Calculated properties

At the HSE06 on r²SCAN geometries level, an In atom (neighbours O at 2.04, 2.16 and 2.16 Å; nearest metal Zn at 2.96 Å; 1.96 Å from the defect) with the most spin in its sphere at an O vacancy (charge +1; the missing O was bonded to 2 In and 1 Zn; nearest metals In at 2.0 Å, In at 2.5 Å, Zn at 2.7 Å, Ga at 3.3 Å and In at 3.6 Å) in low-density a-InGaZnO₄ (ρ = 4.75 g/cm³) (remark: not checked against measurements; a learned potential made the glass; this method's Ga and In couplings were 30 to 70% too small in two measured radicals; the isotropic part lacks core polarization; this form is never the stable one in HSE06) shows a ¹¹⁵In Fermi contact hyperfine coupling of 4863 MHz, a principal value of A(¹¹⁵In) with the smallest magnitude of 4760 MHz, a principal hyperfine parameter Aii of ¹¹⁵In (second largest in magnitude) of 4766 MHz and a principal ¹¹⁵In hyperfine coupling constant of greatest magnitude of 5064 MHz.